DFT results

Crystal; Space group; Theory; Result
Mg-Sc-Ir-Sn compound MgScIrSn; F-43m, #216; r2SCAN; "unit-cell parameter a 6.566 Å; ρ_calc 8.922 g/cm³; mean distance to the closest neighbouring atom 2.843 Å"
SiSn; R-3m, #166; r2SCAN; min. optical phonon freq. at Γ (imag. as negative) 30.75 1/cm